First-principles data

| Formula | Symmetry | Theory | Remark | d ln μ/d ln V of the magnetic moment μ | Incompressibility K [GPa] |
|---|---|---|---|---|---|
| AlCo2Tb2 | #71 | r2SCAN | 4f moments left out | 3.42 | 79.6 |
| Ti3Fe2Ga | P4/mmm | r2SCAN | - | 2.82 | 129 |
| Fe2Sb3Te | #6 | r2SCAN | - | 3.49 | 62.3 |
| VNi2Se4 | #111 | r²SCAN+rVV10 | - | 0.67 | 23.4 |
| Mn2ScYSi2C | #8 | r2SCAN | - | 1.92 | 105 |
| strontium molybdate(IV) | #12 | r²SCAN+U | - | 0.61 | 174 |
| half-Heusler PdMnSb | - | r2SCAN | - | 0.29 | 102 |
| YMnS3 | Pnma | r2SCAN | - | 0.30 | 83.2 |
| Cr2Mn3O8 | #12 | r²SCAN+U | - | 0.23 | 128 |
| Co9YLa2 | #166 | r2SCAN | - | 0.86 | 109 |
| AlNi9Si2 | #123 | r2SCAN | - | 1.32 | 226 |
| Ta3CrSe8 | #187 | r²SCAN+rVV10 | - | 0.64 | 34.5 |
| Ga3Ni2Co | #123 | r2SCAN | - | 2.01 | 175 |
| Ir3Rh2Fe4 | #12 | r2SCAN | - | 0.75 | 239 |
| Fe2Mn2Ti2GeSi | #115 | r2SCAN | - | 1.21 | 128 |
| TaFeTe2 | #14 | r²SCAN+rVV10 | - | 0.56 | 32.8 |
| CuNi6Fe2 | #12 | r2SCAN | - | 0.52 | 203 |
| Zn2Rh4VGe | #123 | r2SCAN | - | 1.79 | 211 |
| FeVSi | #38 | r2SCAN | - | 1.86 | 179 |
| Fe2NiInN | P4/mmm | r2SCAN | - | 1.09 | 166 |
| PdCr3P4 | #6 | r2SCAN | - | 1.78 | 97.1 |
| NiCo3La2 | #166 | r2SCAN | - | 1.17 | 84.7 |
| CoV3N | #63 | r2SCAN | - | 2.11 | 237 |
| AlNiMn2 | #119 | r2SCAN | - | 1.05 | 112 |
| Co3Te2Se2 | C2/m | r2SCAN | - | 2.13 | 70.5 |
| Ga4Co3Fe | #123 | r2SCAN | - | 2.43 | 158 |
| MnTaP | #62 | r2SCAN | - | 2.39 | 199 |
| Ir2V3Ti3 | #25 | r2SCAN | - | 5.79 | 207 |
| BiSrBa | #129 | r²SCAN+rVV10 | - | 0.07 | 26.4 |
| La4ScMg5 | P4/mmm | r2SCAN | - | 2.37 | 36.3 |
| Fe2ScB2C | #139 | r2SCAN | - | 1.44 | 177 |
| Co5CaP3 | #63 | r2SCAN | - | 2.10 | 174 |